Calculated properties

crystal	symmetry	system	theory	remark	result
Ni₂Al₃	P-3m1	Ni excess of 0.2 at.%	r²SCAN + transition-state theory with r²SCAN vibrations	this method missed its lab check on diffusion in compounds; leaves out a mechanism that could be faster; a lower path may exist	Ea(Al, ∥ c, 300 °C) for net transport, non-tracer 3.68 eV; log₁₀(Dc / cm² s⁻¹) for net Al transport at 100 °C (non-tracer) -51.6; log₁₀(Dc / cm² s⁻¹) for net Al transport at 300 °C (non-tracer) -34.2; log₁₀(Dc / cm² s⁻¹) for net Al transport at 400 °C (non-tracer) -29.4; D0 of Al for net transport (not tracer), ∥ c 0.01 cm²/s; activation volume for net-transport (non-tracer) diffusion of Al along the c axis 1.35 atomic volumes
Os₂Al₃	I4/mmm	Al excess of 0.2 at.%	RPBE + transition-state theory with r²SCAN vibrations	the same calculation in r2SCAN missed its lab check on diffusion in compounds; uses lower magnetic states in which it wasn't relaxed; a lower path may exist	Arrhenius activation energy of the basal-plane mass-transport diffusion coefficient of Al (not the tracer coefficient) at 300 °C 2.63 eV; lg(D⊥c/(cm²/s)) of Al, net-transport non-tracer diffusivity, T = 100 °C -42.1; lg(D⊥c/(cm²/s)) of Al, net-transport non-tracer diffusivity, T = 300 °C -29.7; lg(D⊥c/(cm²/s)) of Al, net-transport non-tracer diffusivity, T = 400 °C -26.3
tantalum trialuminide	I4/mmm	tetragonal D0_22, Ta excess of 0.2 at.%	PBEsol + transition-state theory with r²SCAN vibrations	the same calculation in r2SCAN missed its lab check on diffusion in compounds; a lower path may exist	Arrhenius activation energy of the basal-plane mass-transport diffusion coefficient of Al (not the tracer coefficient) at 300 °C 2.31 eV; lg(D⊥c/(cm²/s)) of Al, net-transport non-tracer diffusivity, T = 100 °C -33.2; lg(D⊥c/(cm²/s)) of Al, net-transport non-tracer diffusivity, T = 300 °C -22.4; lg(D⊥c/(cm²/s)) of Al, net-transport non-tracer diffusivity, T = 400 °C -19.4
Al₂Sc	Fd-3m	Al excess of 0.2 at.%	RPBE + transition-state theory with r²SCAN vibrations	the same calculation in r2SCAN missed its lab check on diffusion in compounds; a lower path may exist	diffusion activation energy Q of Al for net transport, not tracer diffusion, at 300 °C 2.34 eV; log10 of the mass-transport (non-tracer) diffusion coefficient of Al in cm²/s at 100 °C -31.5; log10 of the mass-transport (non-tracer) diffusion coefficient of Al in cm²/s at 300 °C -20.5; log10 of the mass-transport (non-tracer) diffusion coefficient of Al in cm²/s at 400 °C -17.4
AuAl	P2₁/m	0.2 at.% Al-rich, unit cell with β = 92°	r²SCAN + transition-state theory with r²SCAN vibrations	this method missed its lab check on diffusion in compounds; a lower path may exist	Arrhenius activation energy at 300 °C of the net-transport (not tracer) diffusivity of Al (across (001)) 1.97 eV; log10 of the net-transport (not tracer) diffusivity of Al in cm²/s at 100 °C (across (001)) -25.4; log10 of the net-transport (not tracer) diffusivity of Al in cm²/s at 300 °C (across (001)) -17.6; log10 of the net-transport (not tracer) diffusivity of Al in cm²/s at 400 °C (across (001)) -15.0; Al diffusivity prefactor across (001) (net transport, not tracer) 0.5 cm²/s; activation volume of the net-transport (not tracer) diffusivity of Al (across (001)) 0.89 atomic volumes
Mo₃Al	Pm-3n	Al excess of 0.2 at.%	RPBE + transition-state theory with r²SCAN vibrations	the same calculation in r2SCAN missed its lab check on diffusion in compounds; a lower path may exist	diffusion activation energy Q of Al for net transport, not tracer diffusion, at 300 °C 5.09 eV; log10 of the mass-transport (non-tracer) diffusion coefficient of Al in cm²/s at 100 °C -70.9; log10 of the mass-transport (non-tracer) diffusion coefficient of Al in cm²/s at 300 °C -47.0; log10 of the mass-transport (non-tracer) diffusion coefficient of Al in cm²/s at 400 °C -40.3
purple plague	Fm-3m	Al excess of 0.2 at.%	PBEsol + transition-state theory with r²SCAN vibrations	the same calculation in r2SCAN missed its lab check on diffusion in compounds; a lower path may exist	diffusion activation energy Q of Al for net transport, not tracer diffusion, at 300 °C 1.94 eV; log10 of the mass-transport (non-tracer) diffusion coefficient of Al in cm²/s at 100 °C -28.5; log10 of the mass-transport (non-tracer) diffusion coefficient of Al in cm²/s at 300 °C -19.4; log10 of the mass-transport (non-tracer) diffusion coefficient of Al in cm²/s at 400 °C -16.9
Al₅W	P6₃22	W excess of 0.2 at.%	r²SCAN + transition-state theory with r²SCAN vibrations	this method missed its lab check on diffusion in compounds; a lower path may exist	Ea(Al, ∥ c, 300 °C) for net transport, non-tracer 2.03 eV; log₁₀(Dc / cm² s⁻¹) for net Al transport at 100 °C (non-tracer) -29.1; log₁₀(Dc / cm² s⁻¹) for net Al transport at 300 °C (non-tracer) -19.6; log₁₀(Dc / cm² s⁻¹) for net Al transport at 400 °C (non-tracer) -16.9; D0 of Al for net transport (not tracer), ∥ c 0.02 cm²/s; activation volume for net-transport (non-tracer) diffusion of Al along the c axis 0.93 atomic volumes
ruthenium aluminide	Pm-3m	Al excess of 0.2 at.%	r²SCAN + transition-state theory with r²SCAN vibrations	this method missed its lab check on diffusion in compounds; uses lower magnetic states in which it wasn't relaxed; a lower path may exist	diffusion activation energy Q of Al for net transport, not tracer diffusion, at 300 °C 3.23 eV; log10 of the mass-transport (non-tracer) diffusion coefficient of Al in cm²/s at 100 °C -48.8; log10 of the mass-transport (non-tracer) diffusion coefficient of Al in cm²/s at 300 °C -33.6; log10 of the mass-transport (non-tracer) diffusion coefficient of Al in cm²/s at 400 °C -29.4; pre-exponential term D0 of Al diffusion (net transport, not tracer) 7e-06 cm²/s; diffusion activation volume of Al, net mass transport rather than tracer 1.05 atomic volumes
PtAl	P213	0.2 at.% excess Al	RPBE + transition-state theory with r²SCAN vibrations	the same calculation in r2SCAN missed its lab check on diffusion in compounds; a lower path may exist	diffusion activation energy Q of Al for net transport, not tracer diffusion, at 300 °C 2.42 eV; log10 of the mass-transport (non-tracer) diffusion coefficient of Al in cm²/s at 100 °C -37.8; log10 of the mass-transport (non-tracer) diffusion coefficient of Al in cm²/s at 300 °C -26.4; log10 of the mass-transport (non-tracer) diffusion coefficient of Al in cm²/s at 400 °C -23.2
Al₃Lu	Pm-3m	Lu excess of 0.2 at.%	r²SCAN + transition-state theory with r²SCAN vibrations	this method missed its lab check on diffusion in compounds; a lower path may exist	diffusion activation energy Q of Al for net transport, not tracer diffusion, at 300 °C 1.68 eV; log10 of the mass-transport (non-tracer) diffusion coefficient of Al in cm²/s at 100 °C -25.2; log10 of the mass-transport (non-tracer) diffusion coefficient of Al in cm²/s at 300 °C -17.3; log10 of the mass-transport (non-tracer) diffusion coefficient of Al in cm²/s at 400 °C -15.1; pre-exponential term D0 of Al diffusion (net transport, not tracer) 0.003 cm²/s; diffusion activation volume of Al, net mass transport rather than tracer 1.01 atomic volumes
Zr4Al3	P6/mmm	stoichiometric crystal	RPBE + transition-state theory with r²SCAN vibrations	the same calculation in r2SCAN missed its lab check on diffusion in compounds; leaves out a mechanism that could be faster; a lower path may exist	Arrhenius activation energy of the basal-plane mass-transport diffusion coefficient of Al (not the tracer coefficient) at 300 °C 2.93 eV; lg(D⊥c/(cm²/s)) of Al, net-transport non-tracer diffusivity, T = 100 °C -40.9; lg(D⊥c/(cm²/s)) of Al, net-transport non-tracer diffusivity, T = 300 °C -27.1; lg(D⊥c/(cm²/s)) of Al, net-transport non-tracer diffusivity, T = 400 °C -23.3